{"compound": "ε-FeSi-type nickel monosilicide", "system": "(001)-oriented surface, 8.9 Å thick film", "method": "vdW-DF-C09", "DOS within ~0.2 eV of EF [states/eV per atom]": 0.312}